We ran RPBE on diffusion of the interstitial O along the coincidence interface of Al3Sc(111) with Ta-terminated WC-type TaN(0001) (periodic interface cell with 1:4 surface cells, 0° between the lattices, TaN strain -1.6% × -1.6%) (remark: the same calculation in r2SCAN missed its lab check; an idealized interface) and found that its segregation energy referenced to the identical defect in bulk Al<sub>3</sub>Sc (negative values favor segregation) is -0.11 eV.
We ran r2SCAN on diffusion of the Al self-interstitial along the coincidence interface of Al3Sc(111) with N-terminated TiN(111) (matched at 1:4 surface cells, rotated by 0°, TiN strained by -3.4% and -3.4%) (remark: this method missed its lab check; an idealized interface) and found that its segregation energy referenced to the identical defect in bulk Al<sub>3</sub>Sc (negative values favor segregation) is -0.60 eV.
When diffusion of the pair of substitutional S and a vacancy on Al sites along the Σ5 (210)[001] symmetric tilt grain boundary in L12 Al3Sc is calculated with PBEsol (remark: not checked against measurements), the segregation energy referenced to the identical defect in bulk Al<sub>3</sub>Sc (negative values favor segregation) is -2.21 eV.